Calculated properties

InGaZnO₄:Sb (R3m, 11.1% substitution on the Ga site, [Sb] = 1.4×10²¹ cm⁻³), Ga/Zn layer-ordered crystal, periodic neutral dopants on Cs sites, pristine r2SCAN cell, no SOC | LAK on r2SCAN geometries (remark: not checked against measurements; another form is close in energy, and other methods may prefer it) | average energy of the Sb p states in the conduction band above the VB edge 4.84 eV | bottom of the Sb p level in the conduction band (above the valence band edge) 4.59 eV | maximum energy of the Sb p level in the conduction band, relative to the valence band maximum 5.41 eV | Sb p-level occupancy in the conduction band 0.0 % | share on Sb of the Sb p level in the conduction band 34 %